Simulation summary

HSE06 run on CaNiF₆ (space group R-3) finished: computed band gap = 4.34 eV
rev-vdW-DF2 run on PdHF6 (space group C2/m) finished: computed band gap = 0.00 eV
MVS run on FeIr₂Zn (space group P4/mmm), (001) biaxial strain, ε = +2% finished: computed band gap = 0.00 eV
GLLB-SC run on LiNbO3-type ZnSnO₃ (space group R3c), under uniaxial strain of +1.2% in the [1-100] direction finished: computed band gap = 3.18 eV; vs expt.: unstrained ZnSnO3 (R3c): band gap = 3.4 eV